Calculated properties

initially bare Si0.5Ge0.5(100), with buckled dimers (p(2×2)), after adsorbing 1.6 HF per nm², 1.23 nm² surface cell / r2SCAN+rVV10 (remark: one random arrangement of the alloy) / mean Bader charge before the modification (surface Si bonded to 1 F of the added atoms) 0.11 e / mean Bader charge after the modification (surface Si bonded to 1 F of the added atoms) 1.10 e / mean length of the intact back bonds to Ge, Si before the modification (surface Si bonded to 1 F of the added atoms) 2.385 Å / mean length of the intact back bonds to Ge, Si after the modification (surface Si bonded to 1 F of the added atoms) 2.436 Å
Cl-covered Al(110) at a coverage of 13.3 Cl atoms/nm², starting from the clean surface, 0.90 nm² surface cell / r2SCAN+rVV10 (remark: a rebuilt layer, which a real surface needn't reach) / mean Bader charge before the modification (lifted surface Al bonded to 4 Cl of the added atoms) -0.07 e / mean Bader charge after the modification (lifted surface Al bonded to 4 Cl of the added atoms) 2.47 e
surface formed by adsorbing H atoms on bare amorphous InGaZnO$_{4}$ at an areal density of 12.0 nm⁻², 1.16 nm² surface cell / r2SCAN+rVV10 (remark: a rebuilt layer, which a real surface needn't reach; one patch of a glass that a learned potential made) / mean Bader charge before the modification (surface Zn bonded to 1 H of the added atoms) 1.28 e / mean Bader charge after the modification (surface Zn bonded to 1 H of the added atoms) 1.21 e / mean length of the intact back bonds to O before the modification (surface Zn bonded to 1 H of the added atoms) 1.912 Å / mean length of the intact back bonds to O after the modification (surface Zn bonded to 1 H of the added atoms) 1.943 Å
originally pristine α-quartz SiO$_{2}$(0001) siloxane surface that has adsorbed 7.0 HF per square nanometer, 1.44 nm² surface cell / r2SCAN+rVV10 (remark: a rebuilt layer, which a real surface needn't reach) / mean Bader charge before the modification (lifted surface Si bonded to 2 F of the added atoms) 3.35 e / mean Bader charge after the modification (lifted surface Si bonded to 2 F of the added atoms) 3.38 e / mean length of the intact back bonds to O before the modification (lifted surface Si bonded to 2 F of the added atoms) 1.604 Å / mean length of the intact back bonds to O after the modification (lifted surface Si bonded to 2 F of the added atoms) 1.598 Å
MoS$_{2}$ monolayer with O on 5.7 S sites per nm², 1.40 nm² surface cell / r2SCAN+rVV10 / mean Bader charge before the modification (surface Mo bonded to 1 O of the added atoms) 1.33 e / mean Bader charge after the modification (surface Mo bonded to 1 O of the added atoms) 1.44 e / mean length of the intact back bonds to S before the modification (surface Mo bonded to 1 O of the added atoms) 2.403 Å / mean length of the intact back bonds to S after the modification (surface Mo bonded to 1 O of the added atoms) 2.426 Å
GaN(0001), with OH on three in four of the top Ga atoms and H2O on the rest, after adsorbing 5.7 HF per nm², 1.05 nm² cell / r2SCAN+rVV10 (remark: a rebuilt layer, which a real surface needn't reach; the polar slab has an unscreened field; the starting surface has a lower form) / mean Bader charge before the modification (surface Ga bonded to 1 F of the added atoms) 1.72 e / mean Bader charge after the modification (surface Ga bonded to 1 F of the added atoms) 1.79 e / mean length of the intact back bonds to N before the modification (surface Ga bonded to 1 F of the added atoms) 1.948 Å / mean length of the intact back bonds to N after the modification (surface Ga bonded to 1 F of the added atoms) 1.941 Å
initially bare Ir(111), after adsorbing 5.2 H per nm², 0.76 nm² cell / r2SCAN+rVV10 / mean Bader charge before the modification (surface Ir bonded to 1 H of the added atoms) -0.07 e / mean Bader charge after the modification (surface Ir bonded to 1 H of the added atoms) -0.01 e / mean length of the intact back bonds to Ir before the modification (surface Ir bonded to 1 H of the added atoms) 2.699 Å / mean length of the intact back bonds to Ir after the modification (surface Ir bonded to 1 H of the added atoms) 2.721 Å
β-phase Si$_{3}$N$_{4}$(0001) surface carrying 6.0 fluorine atoms and 6.0 NH groups per nm² on which 4.0 nitrogen atoms per nm² have then been exchanged for 3 F apiece, 1.50 nm² surface cell / r2SCAN+rVV10 (remark: a rebuilt layer, which a real surface needn't reach) / mean Bader charge before the modification (lifted surface Si bonded to 1 F of the added atoms) 3.27 e / mean Bader charge after the modification (lifted surface Si bonded to 1 F of the added atoms) 3.31 e / mean length of the intact back bonds to N before the modification (lifted surface Si bonded to 1 F of the added atoms) 1.715 Å / mean length of the intact back bonds to N after the modification (lifted surface Si bonded to 1 F of the added atoms) 1.700 Å